First-principles data

triclinic ordered Rb0.25K0.75IBr0.5Cl0.5 in P1, #1 by PBEsol → isotropic shear modulus μ (Hill approximation) 4.34 GPa, aggregate Young's modulus Y (VRH) 11.55 GPa, highest phonon frequency at q = 0 for the cell used in the calculation 187.5 1/cm, mixing energy relative to Rb2I2BrCl and K2I2BrCl in the Cm structure -0.344 meV/atom, Poisson's ratio from the Hill-averaged bulk and shear moduli 0.330, aggregate compressional wave velocity VP 2.270 km s⁻¹
monoclinic ordered Rb0.5K0.5BiF4 in C2/m, #12 by PBEsol → isotropic shear modulus μ (Hill approximation) 22.34 GPa, aggregate Young's modulus Y (VRH) 57.89 GPa, Poisson's ratio from the Hill-averaged bulk and shear moduli 0.295, aggregate compressional wave velocity VP 3.756 km s⁻¹, transverse sound velocity vt of the polycrystalline aggregate 2.024 km s⁻¹
Ba2Pd in I4/mmm by HSE06 → isotropic shear modulus μ (Hill approximation) 5.54 GPa, aggregate Young's modulus Y (VRH) 15.03 GPa, c11 43.65 GPa, c12 6.94 GPa, c13 7.12 GPa, c33 30.81 GPa
cubic TiPtSi (titanium platinum silicide) in F-43m, #216 by PBEsol → isotropic shear modulus μ (Hill approximation) 74.17 GPa, aggregate Young's modulus Y (VRH) 195.7 GPa, c11 247.4 GPa, c12 146.9 GPa, c44 96.33 GPa, highest phonon frequency at q = 0 for the cell used in the calculation 369.5 1/cm
rhombohedral CaHgO2 (calcium mercury oxide) in R-3m, #166 by PET-OMAD-S (machine-learned potential) → isotropic shear modulus μ (Hill approximation) 27.68 GPa, aggregate Young's modulus Y (VRH) 73.86 GPa, c11 98.45 GPa, c12 36.62 GPa, c13 52.48 GPa, c33 256.9 GPa
monoclinic SrZn2Cl4F2 in C2/m, #12 by PBEsol → isotropic shear modulus μ (Hill approximation) 12.15 GPa, aggregate Young's modulus Y (VRH) 33.01 GPa, highest phonon frequency at q = 0 for the cell used in the calculation 378.4 1/cm, Poisson's ratio from the Hill-averaged bulk and shear moduli 0.358, aggregate compressional wave velocity VP 3.983 km s⁻¹, transverse sound velocity vt of the polycrystalline aggregate 1.873 km s⁻¹
Ga2BP3 in P3m1 by PET-OMat-S (machine-learned potential) → isotropic shear modulus μ (Hill approximation) 59.52 GPa, aggregate Young's modulus Y (VRH) 147.5 GPa, c11 168.5 GPa, c12 50.96 GPa, c13 47.79 GPa, c33 221.4 GPa
MgGa2Te3Se in P1 by SevenNet-l3i5 (machine-learned potential) → isotropic shear modulus μ (Hill approximation) 14.41 GPa, aggregate Young's modulus Y (VRH) 36.74 GPa, Poisson's ratio from the Hill-averaged bulk and shear moduli 0.275, aggregate compressional wave velocity VP 3.157 km s⁻¹, transverse sound velocity vt of the polycrystalline aggregate 1.758 km s⁻¹, Debye temperature from elastic constants 183.9 K
rhombohedral CdB2GeO6 in R-3, #148 by PBEsol → isotropic shear modulus μ (Hill approximation) 71.40 GPa, aggregate Young's modulus Y (VRH) 186.3 GPa, c11 352.2 GPa, c12 128.7 GPa, c13 98.84 GPa
cubic V-Mn-Fe-Sn compound VMnFeSn in F-43m, #216 by HSE06 → isotropic shear modulus μ (Hill approximation) 139.5 GPa, aggregate Young's modulus Y (VRH) 348.4 GPa, c11 412.2 GPa, c12 140.4 GPa, c44 142.0 GPa, Poisson's ratio from the Hill-averaged bulk and shear moduli 0.249
orthorhombic BaSrHgSb2 (barium strontium mercury antimonide) in Cmc2_1, #36 by PBEsol+D3(BJ) → isotropic shear modulus μ (Hill approximation) 22.65 GPa, aggregate Young's modulus Y (VRH) 58.25 GPa, Poisson's ratio from the Hill-averaged bulk and shear moduli 0.286, aggregate compressional wave velocity VP 3.265 km s⁻¹, transverse sound velocity vt of the polycrystalline aggregate 1.787 km s⁻¹, Debye temperature from elastic constants 188.2 K
monoclinic Zr2ZnSi2 (zirconium zinc silicide) in C2/c, #15 by PET-OMat-S (machine-learned potential) → isotropic shear modulus μ (Hill approximation) 79.72 GPa, aggregate Young's modulus Y (VRH) 196.9 GPa, Poisson's ratio from the Hill-averaged bulk and shear moduli 0.235, aggregate compressional wave velocity VP 6.226 km s⁻¹, transverse sound velocity vt of the polycrystalline aggregate 3.664 km s⁻¹, Debye temperature from elastic constants 470.2 K
orthorhombic Co-Ti-Al compound Co10TiAl in Imm2, #44 by EAM (force field) → isotropic shear modulus μ (Hill approximation) 53.86 GPa, aggregate Young's modulus Y (VRH) 145.6 GPa, highest phonon frequency at q = 0 for the cell used in the calculation 348.2 1/cm, mixing energy relative to Co5Al and Co5Ti in the P-62m structure -1.527 meV/atom, Poisson's ratio from the Hill-averaged bulk and shear moduli 0.351, aggregate compressional wave velocity VP 5.535 km s⁻¹
LaAu5Zn in I-4m2 by PET-OMat-S (machine-learned potential) → isotropic shear modulus μ (Hill approximation) 18.38 GPa, aggregate Young's modulus Y (VRH) 52.08 GPa, c11 120.7 GPa, c12 106.9 GPa, c13 76.98 GPa, c33 172.8 GPa
hexagonal InGeSb in P6_3mc, #186 by PET-MAD-S 1.6 (machine-learned potential) → isotropic shear modulus μ (Hill approximation) 17.67 GPa, aggregate Young's modulus Y (VRH) 44.57 GPa, c11 58.37 GPa, c12 22.36 GPa, c13 22.77 GPa, c33 35.66 GPa
PbSi3Ge8 in P1 by PET-OMat-S (machine-learned potential) → isotropic shear modulus μ (Hill approximation) 39.80 GPa, aggregate Young's modulus Y (VRH) 97.06 GPa, highest phonon frequency at q = 0 for the cell used in the calculation 373.4 1/cm, mixing energy relative to PbGe2 and SiGe2 in the Imm2 structure 24.81 meV/atom, Poisson's ratio from the Hill-averaged bulk and shear moduli 0.219, aggregate compressional wave velocity VP 4.706 km s⁻¹
rhombohedral Cd5ZnS3Se3 in R3, #146 by MACE-MPA-0 (machine-learned potential) → isotropic shear modulus μ (Hill approximation) 15.54 GPa, aggregate Young's modulus Y (VRH) 41.86 GPa, c11 65.71 GPa, c12 36.76 GPa, c13 30.64 GPa, c33 82.81 GPa
monoclinic Pd-Au-Cu compound Pd2AuCu2 in C2/m, #12 by EAM (force field) → isotropic shear modulus μ (Hill approximation) 38.61 GPa, aggregate Young's modulus Y (VRH) 106.9 GPa, Poisson's ratio from the Hill-averaged bulk and shear moduli 0.384, aggregate compressional wave velocity VP 4.035 km s⁻¹, transverse sound velocity vt of the polycrystalline aggregate 1.750 km s⁻¹, Debye temperature from elastic constants 243.4 K
rhombohedral Zn2HgO3 (zinc mercury oxide) in R-3m, #166 by SevenNet-0 (machine-learned potential) → isotropic shear modulus μ (Hill approximation) 14.97 GPa, aggregate Young's modulus Y (VRH) 43.11 GPa, c11 127.3 GPa, c12 110.0 GPa, c13 86.85 GPa, c33 308.9 GPa
cubic ZrIrP (zirconium iridium phosphide) in F-43m, #216 by PBEsol → isotropic shear modulus μ (Hill approximation) 61.68 GPa, aggregate Young's modulus Y (VRH) 166.4 GPa, c11 253.0 GPa, c12 149.3 GPa, c44 69.25 GPa
rhombohedral ordered Hg0.2Cd0.8S0.2Se0.8 in R3m, #160 by PET-OMAD-S (machine-learned potential) → isotropic shear modulus μ (Hill approximation) 14.45 GPa, aggregate Young's modulus Y (VRH) 39.71 GPa, c11 76.98 GPa, c12 42.57 GPa, c13 37.86 GPa, c33 82.03 GPa
orthorhombic Zr2WSi6 (zirconium tungsten silicide) in C222, #21 by SevenNet-0 (machine-learned potential) → isotropic shear modulus μ (Hill approximation) 49.95 GPa, aggregate Young's modulus Y (VRH) 136.1 GPa, Poisson's ratio from the Hill-averaged bulk and shear moduli 0.362, aggregate compressional wave velocity VP 6.001 km s⁻¹, transverse sound velocity vt of the polycrystalline aggregate 2.789 km s⁻¹, Debye temperature from elastic constants 376.1 K
orthorhombic Sc2Se2Te in Immm, #71 by LDA → isotropic shear modulus μ (Hill approximation) 34.02 GPa, aggregate Young's modulus Y (VRH) 83.44 GPa, Poisson's ratio from the Hill-averaged bulk and shear moduli 0.226, aggregate compressional wave velocity VP 4.392 km s⁻¹, transverse sound velocity vt of the polycrystalline aggregate 2.612 km s⁻¹
rhombohedral Mg3Hg4S5Se2 in R3m, #160 by PET-OMAD-S (machine-learned potential) → isotropic shear modulus μ (Hill approximation) 12.95 GPa, aggregate Young's modulus Y (VRH) 35.99 GPa, c11 74.21 GPa, c12 49.81 GPa, c13 40.09 GPa, c33 80.16 GPa
KSe8 in I4/mmm by MACE-MPA-0 (machine-learned potential) → isotropic shear modulus μ (Hill approximation) 2.15 GPa, aggregate Young's modulus Y (VRH) 6.21 GPa, Poisson's ratio from the Hill-averaged bulk and shear moduli 0.441, aggregate compressional wave velocity VP 2.437 km s⁻¹, transverse sound velocity vt of the polycrystalline aggregate 0.791 km s⁻¹, Debye temperature from elastic constants 81.21 K
orthorhombic Ti-Ag-Au compound Ti2Ag5Au in Cmmm, #65 by SevenNet-l3i5 (machine-learned potential) → isotropic shear modulus μ (Hill approximation) 34.55 GPa, aggregate Young's modulus Y (VRH) 94.25 GPa, highest phonon frequency at q = 0 for the cell used in the calculation 193.8 1/cm, Poisson's ratio from the Hill-averaged bulk and shear moduli 0.364, aggregate compressional wave velocity VP 4.057 km s⁻¹, transverse sound velocity vt of the polycrystalline aggregate 1.877 km s⁻¹
rhombohedral ordered BaMg1.5Zn0.5 in R-3m, #166 by SevenNet-0 (machine-learned potential) → isotropic shear modulus μ (Hill approximation) 9.42 GPa, aggregate Young's modulus Y (VRH) 24.61 GPa, c11 35.32 GPa, c12 15.47 GPa, c13 15.43 GPa, c33 27.95 GPa
orthorhombic V6CN5 in Amm2, #38 by PET-MAD-S 1.6 (machine-learned potential) → isotropic shear modulus μ (Hill approximation) 159.7 GPa, aggregate Young's modulus Y (VRH) 400.6 GPa, Poisson's ratio from the Hill-averaged bulk and shear moduli 0.254, aggregate compressional wave velocity VP 9.184 km s⁻¹, transverse sound velocity vt of the polycrystalline aggregate 5.275 km s⁻¹, Debye temperature from elastic constants 828.1 K
tetragonal LuCoBN in P4/nmm, #129 by MACE-MPA-0 (machine-learned potential) → isotropic shear modulus μ (Hill approximation) 110.8 GPa, aggregate Young's modulus Y (VRH) 283.6 GPa, c11 309.5 GPa, c12 147.7 GPa, c13 155.8 GPa, c33 410.1 GPa
hexagonal Rb2AgAuS2 (rubidium silver gold sulfide) in P-6m2, #187 by PET-MAD-S 1.6+D3(BJ) (machine-learned potential) → isotropic shear modulus μ (Hill approximation) 20.24 GPa, aggregate Young's modulus Y (VRH) 51.93 GPa, c11 85.75 GPa, c12 43.22 GPa, c13 19.65 GPa, c33 47.97 GPa
rhombohedral Sc2YAl2N5 (scandium yttrium aluminum nitride) in R3m, #160 by PET-OMAD-S (machine-learned potential) → isotropic shear modulus μ (Hill approximation) 147.2 GPa, aggregate Young's modulus Y (VRH) 355.0 GPa, c11 410.6 GPa, c12 115.0 GPa, c13 71.12 GPa, c33 479.0 GPa
orthorhombic SrZn2O3 (strontium zinc oxide) in Immm, #71 by MACE-MPA-0 (machine-learned potential) → isotropic shear modulus μ (Hill approximation) 56.25 GPa, aggregate Young's modulus Y (VRH) 145.8 GPa, Poisson's ratio from the Hill-averaged bulk and shear moduli 0.296, aggregate compressional wave velocity VP 5.816 km s⁻¹, transverse sound velocity vt of the polycrystalline aggregate 3.132 km s⁻¹, Debye temperature from elastic constants 444.4 K